Calculations on Ni substitutional at the S site of freestanding single-layer 2H-MoS2 with dielectric-dependent range-separated hybrid r²SCAN (remark: such values missed their lab check) yield a (+1/0) donor level above the valence band of 0.50 eV, a (+1/0) donor level below the conduction band of 2.25 eV, a (+1/0) charge transition level relative to the vacuum level of -6.16 eV, a (0/-1) acceptor level above the valence band of 2.25 eV, a (0/-1) acceptor level below the conduction band of 0.50 eV and a (0/-1) charge transition level relative to the vacuum level of -4.41 eV. With harmonic transition-state theory on RPBE//rev-vdW-DF2, we obtain for NH3* → NH2* + H* on Cp-precovered Mo(110) (2.3 Cp/nm²) (slab cell with a surface area of 1.75 nm²) (remark: any barrier to entering the layer is left out) a base-10 logarithm of the reaction probability per incident gas molecule at 300 °C, if not blocked by the layer of -7.8. With LAK on r²SCAN geometries, we obtain for an O atom (bonded to 3 Ga at 1.86 to 1.91 Å) (the lower in coupling of 2 such) in Ga2O3 with an amorphous structure (defect-free quenched configuration #2) (remark: such values missed their lab check; a learned potential made the glass) an electric quadrupole coupling constant C_Q of the O-17 nucleus of 3.67 MHz. Calculations on the reaction O-Hf(C5H5)(NMe2)2* + H2O → O-Hf(C5H5)(NMe2)(OH)* + HNMe2 (co-reactant's ligand exchange; following O-H* + HfCp(NMe2)3 → O-Hf(C5H5)(NMe2)2* + HNMe2; the grafted Hf is bonded to one O of the surface) on amorphous Ta2O5 with 4.7×10¹⁴ OH/cm² (in-plane supercell area 1.27 nm²) with transition-state theory on ωB97M-V//r²SCAN+rVV10 (remark: r2SCAN+rVV10 missed its lab check on barriers; a higher saddle may lie on the way; a lower path may exist; one patch of a glass that a learned potential made; the barrier may be largely the molecule's release from another site; the products lie above the transition state) yield a common logarithm of the barrier-crossing frequency per free site, in s⁻¹, from the gas at 1 Torr and 100 °C of 3.4, a common logarithm of the barrier-crossing frequency per free site, in s⁻¹, from the gas at 1 Torr and 200 °C of 3.0, a common logarithm of the barrier-crossing frequency per free site, in s⁻¹, from the gas at 1 Torr and 300 °C of 2.7, a common logarithm of the barrier-crossing frequency per free site, in s⁻¹, from the gas at 1 Torr and 400 °C of 2.5, a log10 of the rate constant in s⁻¹ from the adsorbed state at 100 °C of 4.3 and a log10 of the rate constant in s⁻¹ from the adsorbed state at 200 °C of 6.0. With RPBE//rev-vdW-DF2, we obtain for the reaction Rh(C2H4)2(acac)(g) + 9/2 CH3OH(g) → Rh(s) + Hacac(g) + 9/2 HCHO(g) + 4 CH4(g) (Hacac: acetylacetone (enol), acac: acetylacetonate) (remark: this method missed its lab check, putting depositions too far uphill) a reaction energy (electronic) of -0.29 eV, a reaction free energy ΔG(T = 200 °C, p_i = 1 bar for each gas) of -3.54 eV, a reaction free energy ΔG(T = 300 °C, p_i = 1 bar for each gas) of -4.08 eV and a reaction free energy ΔG(T = 400 °C, p_i = 1 bar for each gas) of -4.62 eV. With ωB97X-D3(BJ), we obtain for gaseous ScMe2⁻ (singlet, anion of: dimethylscandium) a Sc–C distance (center to ligand) of 2.226 angstrom and a bond angle ∠(C–Sc–C) of 118 degrees. With r2SCAN, we obtain for a Zn atom (bonded to 4 O; 1.82 Å from the defect) at an O vacancy (charge +2; the missing O was bonded to 1 Ga and 3 Zn; nearest metals Zn at 1.8 Å, Zn at 2.3 Å, Zn at 2.3 Å, Ga at 2.3 Å and Ga at 3.2 Å) in amorphous oxide with a metal composition of In:Ga:Zn = 1:1:4 (remark: not checked against measurements; a learned potential made the glass; includes a lasting rearrangement of the glass; without the cell's charged background, about 0.2 eV higher per unit of positive charge; with the core hole its sign may differ) an initial-state chemical shift of the Zn 1s binding energy from its mean in the defect-free film of -0.49 eV and an initial-state chemical shift of the Zn 1s XPS binding energy from the same atom's defect-free value of -0.45 eV. Calculations on interstitial Ta in diamond cubic Si [Fd-3m] (in its lowest form at each charge) with r2SCAN (remark: the spin is unsure) yield a (+1/0) donor level above the valence band of 0.35 eV, a pressure coefficient of the energy separation from the VBM up to the (+1/0) level of -15 meV/GPa and a pressure coefficient of E_C − ε(+1/0) of -2 meV/GPa. Measurements on Si (Fd-3m) find a defect level below the conduction band of 0.58 eV (for Ta, donor, probably interstitial).